DFT results

Calculations on the (111) surface of PtW in Fd-3m, cubic with DFT-r2SCAN yield a surface energy of 2.00 J/m².

With DFT-r2SCAN, we obtain for the (110) surface of Zr$_{2}$Sr$_{3}$O$_{7}$ in I4/mmm, tetragonal a surface energy of 1.03 J/m².

With DFT-r2SCAN, we obtain for the (211) surface of B2 CdY in Pm-3m, cubic a surface energy of 1.16 J/m².

Calculations on the (101) surface of PdBaGe$_{3}$ in I4mm, tetragonal with DFT-r2SCAN yield a surface energy of 0.85 J/m².

With r2SCAN+rVV10, we obtain for the (010) surface of Cs$_{3}$HTe$_{2}$ in P2$_{1}$/c, monoclinic a surface energy of 0.22 J/m².

With r2SCAN+rVV10, we obtain for the (001) surface of Mg$_{2}$La$_{3}$ in I4/mmm, tetragonal a surface energy of 0.89 J/m².

Calculations on the (141) surface of Sc$_{2}$La$_{2}$O$_{5}$ in Imma, orthorhombic with r2SCAN+rVV10 yield a surface energy of 1.25 J/m².

With DFT-r2SCAN, we obtain for the (10-11) surface of Ga$_{5}$Y$_{9}$S$_{21}$ in R3, rhombohedral a surface energy of 0.73 J/m².

With DFT-r2SCAN, we obtain for the (102) surface of ordered Ta$_{0.625}$Nb$_{0.375}$ in P4/mmm, tetragonal a surface energy of 2.58 J/m².

With r2SCAN+rVV10, we obtain for the (213) surface of SnZnCuAgTe$_{4}$ in I-4, tetragonal a surface energy of 0.51 J/m².

Calculations on the (11-21) surface of Ru$_{6}$Nb$_{7}$B$_{8}$ in P6/m, hexagonal with DFT-r2SCAN yield a surface energy of 3.12 J/m².

Calculations on the (001) surface of SnZrSe$_{3}$ in Pnma, orthorhombic with r2SCAN+rVV10 yield a surface energy of 0.20 J/m².

Calculations on the (210) surface of AuCu3-type Pt$_{3}$Nd with DFT-r2SCAN yield a surface energy of 1.47 J/m².

Calculations on the (100) surface of NiV$_{6}$Si in Pm-3, cubic with DFT-r2SCAN yield a surface energy of 2.56 J/m².

Calculations on the (010) surface of KGd(CO3)F2 in Fddd with DFT-r2SCAN yield a surface energy of 0.45 J/m².

Calculations on the (110) surface of NaGaTe2 in I4/mcm with DFT-r2SCAN yield a surface energy of 0.17 J/m².

Calculations on the (10-14) surface of Hf2Nb2C3 in R-3m with DFT-PBEsol yield a surface energy of 2.65 J/m².

With DFT-r2SCAN, we obtain for the (112) surface of BiPd$_{40}$Mg$_{8}$Sb$_{7}$ in I4/mmm, tetragonal a surface energy of 1.44 J/m².

Calculations on the (111) surface of C$_{4}$S$_{6}$ in P2$_{1}$/c, monoclinic with r2SCAN+rVV10 yield a surface energy of 0.21 J/m².

Calculations on the (131) surface of Al$_{2}$Mn$_{3}$B$_{2}$ in Cmmm, orthorhombic with DFT-r2SCAN yield a surface energy of 1.95 J/m².

With DFT-r2SCAN, we obtain for the (11-20) surface of Ca2RhZn3 in R-3m a surface energy of 0.93 J/m².

Calculations on the (100) surface of Au$_{16}$CrY$_{15}$ in Fm-3m, cubic with DFT-r2SCAN yield a surface energy of 1.23 J/m².

Calculations on the (01-12) surface of AuPt$_{2}$ in P-3m1, trigonal with RPBE yield a surface energy of 1.03 J/m².

Calculations on the (112) surface of Cu2ZnSnTe3Se in P1 with r2SCAN+rVV10 yield a surface energy of 0.51 J/m².